DFT results

At the RPBE//r²SCAN+rVV10 level, the reaction GeH4(g) + Cl* → H* + GeH3Cl(g) (exchange with a surface group; the two bonds swap partners) at a surface Ge atom on Cl-covered Ge(110) (1.36 nm² cell) (remark: not checked against measurements; includes a rearrangement after desorption; includes the strain of a crowded layer) shows an overall barrier (largest rise from any state to a later one, desorption included) of 2.39 eV.
At the rev-vdW-DF2 level, dicobalt hexacarbonyl tert-butylacetylene adsorbed on W(110), with half a layer of O in threefold hollows (2×1) (non-dissociative adsorption, θ = 0.59 nm⁻²) (remark: not checked against measurements; a bond of the surface opens) shows an adsorption energy (negative if bound) of -2.23 eV.
At the optB88-vdW//r²SCAN+rVV10 level, the reaction MoCl5 → MoCl4* + Cl* at a full inhibitor layer of aniline (bound by aniline → C6H6N* + ½ H2; 2.6 per nm²) on clean (110) facet of Mo (slab cell with a surface area of 1.54 nm²) (remark: not checked against measurements; from a constrained structure, not a true saddle; the inhibitors move aside, over an unknown barrier; the top may be a constrained point on the way into the layer) shows a transition-state energy (relative to the separated reactants) of -0.13 eV.
According to r²SCAN with semicore states, an In atom (bonded to 5 O at 2.08 to 2.20 Å) in amorphous In-Ga-Zn oxide (In:Ga:Zn = 1:3:2) (defect-free, quenched sample 7) (remark: such values missed their lab check, which had only other elements; a learned potential made the glass) has a quadrupole coupling C_Q of ¹¹⁵In of 228 MHz.